Simulation summary

AlTiGeN (P-6m2, No. 187) | LDA (remark: doubtful: it includes the strain energy of another functional's geometry) | formation energy: -0.49 eV per atom
Bi<sub>2</sub>PbSnO<sub>6</sub> (R-3, No. 148) | rSCAN | formation energy: -1.41 eV per atom
cubic perovskite AgMgF<sub>3</sub> (Pm-3m, No. 221) | r²SCAN | formation energy: -2.79 eV per atom
Y<sub>2</sub>In<sub>3</sub>BP<sub>6</sub> (Cm, No. 8) | PET-OMat-S (machine-learned potential) | formation energy: -0.39 eV per atom
PbSn3Se8 (Cmmm) | PET-OMat-S (machine-learned potential) | formation energy: -0.09 eV per atom
BaReO3 (P63/mmc) | rev-vdW-DF2 (remark: doubtful: it includes the strain energy of another functional's geometry) | formation energy: -2.07 eV per atom
La<sub>6</sub>AgIn (P-6m2, No. 187) | r²SCAN | formation energy: -0.20 eV per atom
TiSnPtSe<sub>6</sub> (Cm, No. 8) | r2SCAN+rVV10 (remark: doubtful: it includes the strain energy of another functional's geometry) | formation energy: -0.69 eV per atom